Computed values

- NiNaSe2 (R-3m, rhombohedral): r2SCAN+rVV10 Se p character at EF 71 %
- Rh3Se8 (R-3, rhombohedral): r²SCAN Se p character at EF 42 %